compound	system	method	result
entrance-channel complex of the gas-phase PtCl2(CO)2 + Si2Cl6 → Pt(SiCl3)Cl(CO)2 + SiCl4 silylation	singlet state	ωB97X-D3(BJ)	length of the Pt–Cl bond that is cleaved in the reaction 2.29 angstrom; Pt-Cl MBO (bond broken on reaction) 0.80; internuclear distance R(Si-Si) of the bond that undergoes scission 2.31 angstrom; Mayer bond order of the Si-Si bond cleaved in the reaction 0.90; r_Pt–Si (bond formed during the reaction) 4.46 angstrom; Mayer bond order of the Pt–Si bond formed in the reaction 0.00
the gas-phase ligand exchange Pt(acac)2 + SiCl4 → Pt(acac)Cl + SiCl3OC(CH3)(CHC(CH3)(O))	acac: acetylacetonate	ωB97X-D3(BJ)	Pt-Cl distance (new bond, first product) 2.22 angstrom; Mayer bond order (MBO) of the newly formed Pt–Cl bond in the first product 0.96; Pt Hirshfeld charge (first product) 0.23 e; newly formed Si–O bond distance in product 2 1.72 angstrom; MBO(Si–O) for the new bond in the second product 1.65; Hirshfeld atomic charge of Si in the second reaction product 0.38 e